Calculated properties

According to HSE06 on r2SCAN geometries, an O atom (bonded to 1 In and 2 Ga; 3.58 Å from the defect) at interstitial H (charge +1; as a hydroxyl; nearest metals Zn at 2.4 Å, Ga at 2.5 Å, Ga at 2.5 Å, In at 2.6 Å and In at 3.0 Å) in InGaZnO₄ (amorphous, low density, 5.53 g/cm³) (remark: such values missed their lab check; a learned potential made the glass) has a quadrupole coupling C_Q of ¹⁷O of 5.98 MHz.